Calculated properties

Task: estimate the r2SCAN+rVV10 result for cubic (zinc blende) Al$_{0.67}$Sc$_{0.33}$N with 8.33% cation substitution by Zn and 8.33% anion substitution by O (stress-free, one quasi-random Al28Sc16Zn4N44O4 cell) (remark: not checked against measurements).
Answer: energy above the wurtzite phase 106.1 meV per formula unit

Q: What does LDA give for cubic zinc-blende AlN with 12.5% of the cations substituted by Mg and 12.5% by Hf (stress-free, one quasi-random Al36Mg6Hf6N48 cell) (remark: not checked against measurements)?
A: The energy above the wurtzite phase is 35.4 meV per formula unit.

Q: What does r²SCAN give for cubic zinc-blende AlN with 12.5% of the cations substituted by Mg and 12.5% by Zr (stress-free, one quasi-random Al36Mg6Zr6N48 cell) (remark: not checked against measurements)?
A: The energy above the wurtzite phase is 116.8 meV per formula unit.

Q: What does GGA-PBEsol give for strontium and zirconium co-doped GaN, hexagonal BN-like polymorph with planarity enforced, 12.5% and 12.5% of cation sites respectively (stress-free, one quasi-random Ga36Sr6Zr6N48 cell) (remark: not checked against measurements)?
A: The energy above the wurtzite phase is 300.0 meV per formula unit.

Q: What does r²SCAN give for Zn+Ti co-substituted rocksalt Al$_{0.67}$Sc$_{0.33}$N (cation-site fractions: 8.33% Zn, 8.33% Ti) (stress-free, one quasi-random Al24Sc16Ti4Zn4N48 cell) (remark: the same calculation in r2SCAN+rVV10 missed its lab check)?
A: The energy above the wurtzite phase is 98.8 meV per formula unit.

Task: estimate the GGA-PBEsol result for zb-GaN with 2.08% P on the anion sublattice (stress-free, Ga48PN47 cell) (remark: not checked against measurements).
Answer: energy above the wurtzite phase 9.4 meV per formula unit

Q: What does r2SCAN+rVV10 give for lithium and indium co-doped ZnO, hexagonal BN-like polymorph with planarity enforced, 25% and 25% of cation sites respectively (stress-free, one quasi-random Zn24Li12In12O48 cell) (remark: not checked against measurements)?
A: The energy above the wurtzite phase is 37.1 meV per formula unit.

Q: What does HSE06 on r2SCAN+rVV10 geometries give for Zn+Sn co-substituted rocksalt GaN (cation-site fractions: 4.17% Zn, 4.17% Sn) (stress-free, one quasi-random Ga44Zn2Sn2N48 cell) (remark: the same calculation in r2SCAN+rVV10 missed its lab check)?
A: The energy above the wurtzite phase is 911.8 meV per formula unit.

Q: What does LDA give for Ca+Ge co-substituted rocksalt AlN (cation-site fractions: 25% Ca, 25% Ge) (stress-free, one quasi-random Al24Ca12Ge12N48 cell) (remark: the same calculation in r2SCAN+rVV10 missed its lab check)?
A: The energy above the wurtzite phase is 283.0 meV per formula unit.

Task: estimate the GGA-PBEsol result for zinc blende Zn$_{0.67}$Mg$_{0.33}$O doped with Sn on 4.17% of cation sites, charge-compensated by cation vacancies on 4.17% of cation sites (stress-free, one quasi-random Zn28Mg16Sn2O48 cell) (remark: not checked against measurements).
Answer: energy above the wurtzite phase 57.6 meV per formula unit

Task: estimate the LDA result for rock salt Al0.75Sc0.25N with As on 2.08% of the anion sites (stress-free, one quasi-random Al36Sc12N47As cell) (remark: the same calculation in r2SCAN+rVV10 missed its lab check).
Answer: energy above the wurtzite phase 120.5 meV per formula unit

Q: What does GGA-PBEsol give for ZnO:Y with compensating cation vacancies, layered hexagonal with the layers fixed flat, cation-site fractions 12.5% Y and 6.25% vacant (stress-free, one quasi-random Zn39Y6O48 cell) (remark: not checked against measurements)?
A: The energy above the wurtzite phase is 120.1 meV per formula unit.

Task: estimate the HSE06 on r2SCAN+rVV10 geometries result for Ca-substituted ZnS in the layered hexagonal phase, kept flat, with Ca at 33.3% cation-site occupancy (stress-free, one quasi-random Zn32Ca16S48 cell) (remark: not checked against measurements).
Answer: energy above the wurtzite phase 144.1 meV per formula unit

Task: estimate the r2SCAN+rVV10 result for NaCl-type ZnS with Mg substituting 50% of the cations (stress-free, one quasi-random Zn24Mg24S48 cell) (remark: this method missed its lab check).
Answer: energy above the wurtzite phase 225.8 meV per formula unit

Q: What does LDA give for cubic zinc-blende Al$_{0.67}$Sc$_{0.33}$N with 4.17% of the cations substituted by Zn and 4.17% by Hf (stress-free, one quasi-random Al28Sc16Hf2Zn2N48 cell) (remark: not checked against measurements)?
A: The energy above the wurtzite phase is 115.1 meV per formula unit.

Q: What does r²SCAN give for zinc blende AlN with Be on 25% of the cation sites and Hf on 25% of the cation sites (stress-free, one quasi-random Al24Be12Hf12N48 cell) (remark: not checked against measurements)?
A: The energy above the wurtzite phase is 121.8 meV per formula unit.

Task: estimate the HSE06 on r2SCAN+rVV10 geometries result for zb-AlN:Y with Y on 16.7% of cation sites (stress-free, one quasi-random Al40Y8N48 cell) (remark: not checked against measurements).
Answer: energy above the wurtzite phase 141.5 meV per formula unit

Q: What does r2SCAN+rVV10 give for beryllium and zirconium co-doped AlN, hexagonal BN-like polymorph with planarity enforced, 4.17% and 4.17% of cation sites respectively (stress-free, one quasi-random Al44Be2Zr2N48 cell) (remark: not checked against measurements)?
A: The energy above the wurtzite phase is 201.7 meV per formula unit.

Q: What does HSE06 on r2SCAN+rVV10 geometries give for Li+Si co-substituted rocksalt AlN (cation-site fractions: 4.17% Li, 8.33% Si) (stress-free, one quasi-random Al42Si4Li2N48 cell) (remark: the same calculation in r2SCAN+rVV10 missed its lab check)?
A: The energy above the wurtzite phase is 319.4 meV per formula unit.

Q: What does r2SCAN+rVV10 give for cubic (zinc blende) Al$_{0.67}$Sc$_{0.33}$N with 2.08% cation substitution by Zn and 2.08% anion substitution by O (stress-free, one quasi-random Al31Sc16ZnN47O cell) (remark: not checked against measurements)?
A: The energy above the wurtzite phase is 104.0 meV per formula unit.

Q: What does r2SCAN+rVV10 give for Be-substituted Zn$_{0.67}$Mg$_{0.33}$O in the layered hexagonal phase, kept flat, with Be at 4.17% cation-site occupancy (stress-free, one quasi-random Zn30Mg16Be2O48 cell) (remark: not checked against measurements)?
A: The energy above the wurtzite phase is 58.4 meV per formula unit.

Task: estimate the GGA-PBEsol result for zinc blende AlN with Mg on 12.5% of the cation sites and W on 4.17% of the cation sites (stress-free, one quasi-random Al40Mg6W2N48 cell) (remark: not checked against measurements).
Answer: energy above the wurtzite phase 48.6 meV per formula unit

Task: estimate the r²SCAN result for boron and gadolinium co-doped AlN, hexagonal BN-like polymorph with planarity enforced, 12.5% and 12.5% of cation sites respectively (stress-free, one quasi-random Al36B6Gd6N48 cell) (remark: not checked against measurements).
Answer: energy above the wurtzite phase 296.9 meV per formula unit

Q: What does HSE06 on r2SCAN+rVV10 geometries give for cubic zinc-blende GaN with 4.17% of the cations substituted by Li and 8.33% by Si (stress-free, one quasi-random Ga42Si4Li2N48 cell) (remark: not checked against measurements)?
A: The energy above the wurtzite phase is 47.1 meV per formula unit.

Task: estimate the LDA result for Al$_{0.75}$Sc$_{0.25}$N in the layered hexagonal phase constrained to stay flat, with As replacing 8.33% of the anions (stress-free, one quasi-random Al36Sc12N44As4 cell) (remark: not checked against measurements).
Answer: energy above the wurtzite phase 187.9 meV per formula unit

Q: What does GGA-PBEsol give for In+Y co-substituted rocksalt AlN (cation-site fractions: 12.5% In, 12.5% Y) (stress-free, one quasi-random Al36In6Y6N48 cell) (remark: the same calculation in r2SCAN+rVV10 missed its lab check)?
A: The energy above the wurtzite phase is 317.0 meV per formula unit.

Q: What does LDA give for gallium and lutetium co-doped AlN, hexagonal BN-like polymorph with planarity enforced, 16.7% and 16.7% of cation sites respectively (stress-free, one quasi-random Al32Ga8Lu8N48 cell) (remark: not checked against measurements)?
A: The energy above the wurtzite phase is 200.6 meV per formula unit.

Task: estimate the HSE06 on r2SCAN+rVV10 geometries result for Be+Ti co-substituted rocksalt AlN (cation-site fractions: 25% Be, 25% Ti) (stress-free, one quasi-random Al24Be12Ti12N48 cell) (remark: the same calculation in r2SCAN+rVV10 missed its lab check).
Answer: energy above the wurtzite phase 202.0 meV per formula unit

Task: estimate the HSE06 on r2SCAN+rVV10 geometries result for cubic zinc-blende ZnO with 8.33% of the cations substituted by Na and 8.33% by Ga (stress-free, one quasi-random Zn40Na4Ga4O48 cell) (remark: not checked against measurements).
Answer: energy above the wurtzite phase 7.0 meV per formula unit

Q: What does r2SCAN+rVV10 give for cubic zinc-blende AlN with 12.5% of the cations substituted by Sr and 12.5% by Ge (stress-free, one quasi-random Al36Sr6Ge6N48 cell) (remark: not checked against measurements)?
A: The energy above the wurtzite phase is 32.1 meV per formula unit.

Task: estimate the GGA-PBEsol result for zinc blende AlN with Ga on 16.7% of the cation sites and Gd on 16.7% of the cation sites (stress-free, one quasi-random Al32Ga8Gd8N48 cell) (remark: not checked against measurements; sensitive to the k-mesh or electronic state).
Answer: energy above the wurtzite phase 41.8 meV per formula unit

Task: estimate the HSE06 on r2SCAN+rVV10 geometries result for zinc and tungsten co-doped GaN, hexagonal BN-like polymorph with planarity enforced, 6.25% and 2.08% of cation sites respectively (stress-free, one quasi-random Ga44Zn3WN48 cell) (remark: not checked against measurements).
Answer: energy above the wurtzite phase 430.8 meV per formula unit